DFT results

| compound | space group | system | method | ionization energy [eV] |
|---|---|---|---|---|
| Cs3ITe(001) slab | P21/m, No. 11 | - | r²SCAN+rVV10 | 3.24 |
| alpha-GaLiO2(10-14) slab | - | - | r²SCAN+rVV10 | 6.07 |
| H2N2Th(10-1) slab | P21/m, No. 11 | - | r²SCAN+rVV10 | 4.04 |
| Li2ThN2 | P-3m1 | (0001) surface | r²SCAN+rVV10 | 2.70 |
| AcBO3(110) slab | P21/m, No. 11 | - | r2SCAN meta-GGA | 5.74 |
| Cl2Hg(0001) slab | P-3m1, No. 164 | - | rev-vdW-DF2 | 7.74 |
| LiMgF3 | R-3 | (01-12) surface | r2SCAN meta-GGA | 8.39 |
| BeLiN(0001) slab | R-3m, No. 166 | - | r2SCAN meta-GGA | 2.13 |
| rhombohedral CaO4U(01-12) slab | - | - | r2SCAN meta-GGA | 6.80 |
| GdFeO3-type BaS3Zr(011) slab | - | - | r²SCAN+rVV10 | 5.68 |
| dolomite-type BaTi(BO3)2 | R-3 | (10-14) surface | r²SCAN+rVV10 | 6.21 |
| Br2Cs2I2Yb(001) slab | I4/mmm, No. 139 | - | r²SCAN+rVV10 | 2.53 |